{"compound": "Pt2GeSi", "space_group": "Pmc21", "method": "PBE", "length of lattice vector a [Å]": 3.700, "lattice constant b [Å]": 6.083, "cell parameter along the c axis [Å]": 5.744, "calculated density [g cm⁻³]": 12.61, "mean nearest-neighbour distance [Å]": 2.449, "smallest interatomic separation [Å]": 2.405}
{"compound": "MoWSe4", "space_group": "P-6m2", "method": "rVV10", "length of lattice vector a [Å]": 3.354, "cell parameter along the c axis [Å]": 13.20}